First-principles data

* 2H-tungsten disulfide, nitrogen at the sulfur position next to tantalum at the tungsten position, 2H polytype, at the measured lattice, charge 0, Cs symmetry, local vibrational mode: the 3rd highest of 4: RPBE harmonic wavenumber 571 cm^-1
* α-Al2O3(0001) (hydroxylated, bridging OH: 15.3 nm⁻²), band of the Al-O stretch of OH bonded to two Al (mixed with the bend of OH bonded to two Al; 3 modes per cell) at the reacting site after the step O-H* + O-MoF5* → (O)2MoF4* + HF (earlier: MoF6 binds at O-H and loses F as HF), 1.4 nm² surface cell: PBEsol (remark: such values missed their lab check in r2SCAN+rVV10; the product may have lower forms; less sure, as it couples to atoms that were held) harmonic band position averaged over modes with intensities as weights 689 cm^-1
* OH-terminated α-cristobalite SiO2(101) with 4.9 single Si-OH groups per nm², gain peak (mostly the O-H stretch of weakly hydrogen-bonded OH bonded to Si; the lower in wavenumber of 2 such) in the infrared difference spectrum (after less before, reacting groups only, field normal to the surface, 20 cm-1 line width) of the step O-MoCl4* + SiH4 → O-MoHCl3* + SiH3Cl (earlier: MoCl5 binds at O-H and loses Cl as HCl), 1.6 nm² surface cell: r2SCAN+rVV10 (remark: such values missed their lab check in r2SCAN+rVV10; noisy force constants; the product may have lower forms) harmonic wavenumber 3719 cm^-1
* otherwise H-covered Si(001)-2×1, band of the Si-Cl stretch of Cl bonded to Si (2 modes per cell) at the reacting site after the step SiH2Cl2(g) → SiH2Cl* + Cl* (at the two atoms of one dimer (bare Si and bare Si)), 2.4 nm² cell: PBEsol (remark: the product may have lower forms) harmonic band position averaged over modes with intensities as weights 528 cm^-1
* hydroxylated (-111) surface of monoclinic HfO2 with 2.3 terminal OH/nm² and 2.3 bridging OH/nm², band of the antisymmetric Si-Cl stretch of Cl bonded to Hf and Si (one mode per cell) at the reacting site after the step O-H* + Si(nPr)Cl3 → O-Si(nPr)Cl2* + HCl, 1.3 nm² surface cell: rev-vdW-DF2 (remark: such values missed their lab check in r2SCAN+rVV10; the product may have lower forms) harmonic wavenumber 293 cm^-1
* a-InGaZnO4 with 6.9 surface OH sites per nm², band of the antisymmetric Si-C stretch of CH3 bonded to Si (mixed with the rock of CH3 bonded to Si; skeletal bend at Si bonded to two C, N and O; one mode per cell) at the reacting site before the step O-H* + O-SiMe2(NMe2)* → (O)2SiMe2* + HNMe2 (earlier: SiMe2(NMe2)2 binds at O-H and loses NMe2 as HNMe2), 1.2 nm² surface cell: r2SCAN+rVV10 (remark: such values missed their lab check in r2SCAN+rVV10; one small patch, and a learned potential made the glass) harmonic wavenumber 797 cm^-1
* alpha-gallium nitride, lithium at the gallium position next to manganese at the gallium position, charge 0, Cs symmetry, local vibrational mode: the 3rd highest of 7, mostly of atoms other than the defect's Li, in a phonon gap: r²SCAN (remark: its lab check passed, but had no case like this) harmonic wavenumber 493 cm^-1, harmonic frequency with ⁶Li replacing ⁷Li at the defect's Li site 495 cm^-1
* bare Ir(111), band of the antisymmetric Ru-O stretch of O bonded to Ir and Ru (one mode per cell) at the reacting site after the step RuO4 → RuO3* + O*, 1.0 nm² cell: r2SCAN+rVV10 (remark: such values missed their lab check in r2SCAN+rVV10; the product may have lower forms) harmonic wavenumber 667 cm^-1
* cubic yttrium oxide in No. 206, aluminum at the yttrium position, charge 0, C2 symmetry, local vibrational mode: the only one found about its light atoms, mostly of atoms other than the defect's Al: r²SCAN (remark: its lab check passed, but had no case like this; may lie within the host's longitudinal optical band) harmonic wavenumber 634 cm^-1
* β-Si3N4(0001) (NH2: 6.0 nm⁻², NH: 6.0 nm⁻²), band of the N-H stretch of weakly hydrogen-bonded NH bonded to two Si (one mode per cell) at the reacting site after the step N-H* + HfCl4 → N-HfCl3* + HCl, 1.5 nm² surface cell: rev-vdW-DF2 (remark: such values missed their lab check in r2SCAN+rVV10; the product may have lower forms) harmonic wavenumber 3389 cm^-1
* clean Mo(110) surface, band of the rock of CH3 bonded to C (the highest in wavenumber of 3 such; one mode per cell) at the reacting site after the step AlMe2(OiPr) → AlMe(OiPr)* + Me*, 1.1 nm² surface cell: PBEsol (remark: such values missed their lab check in r2SCAN+rVV10; the product may have lower forms) harmonic wavenumber 1138 cm^-1
* hexagonal lanthanum oxide, nitrogen at the oxygen position next to zirconium at the lanthanum position, charge 0, at a 4-fold site of O, C3v symmetry, local vibrational mode: the highest of 2, mainly a stretch of Zr-N: HSE06 at r2SCAN's lattice (remark: its lab check passed, but had no case like this) harmonic wavenumber 752 cm^-1